{"compound": "cubic YScPd2", "space_group": "Fm-3m, no. 225", "method": "hybrid DFT (HSE06)", "density of states N(E) averaged over approximately EF ± 0.2 eV [states/eV per atom]": 0.512, "average Fermi velocity [10⁵ m/s]": 7.900}
{"compound": "monoclinic TaVN", "space_group": "Cm, no. 8", "method": "MS2", "density of states N(E) averaged over approximately EF ± 0.4 eV [states/eV per atom]": 0.506}
{"compound": "tetragonal Zr2ZnAl", "space_group": "I4/mmm, no. 139", "system": "Al-site Ga (Ga_Al), substitution level 1/8", "method": "TM", "density of states N(E) averaged over approximately EF ± 0.4 eV [states/eV per atom]": 0.734}
{"compound": "rhombohedral TiPt2Al4", "space_group": "R-3m, no. 166", "system": "(11-20) slab, 10.7 Å thin film", "method": "DFT-PBEsol", "electron work function [eV]": 4.57}
{"compound": "tetragonal Sn6SiO8", "space_group": "I-4m2, no. 119", "system": "Sn-site Ru (Ru_Sn), substitution level 1/12", "method": "DFT (r2SCAN)", "energy of substitution [eV]": 3.89}
{"compound": "monoclinic Ti6C2NO3", "space_group": "C2/m, no. 12", "system": "neutral vacant C site (Va_C), 36-atom cell, μi = μi(pure element)", "method": "MACE-MPA-0 (machine-learned potential)", "defect formation energy [eV]": 2.55}
{"compound": "Zn2PN3", "space_group": "Cmc21", "system": "Se substituting for P, 1 in 6", "method": "PBEsol+U", "total spin magnetic moment of the cell [Bohr magnetons]": 0.999, "highest spin moment of any atom [Bohr magnetons]": 0.329}
{"compound": "Sc2VC2", "space_group": "C2/c", "system": "(010) surface, 4.8 Å film", "method": "PET-MAD-S 1.6 (machine-learned potential)", "surface energy σ [J/m^2]": 2.20}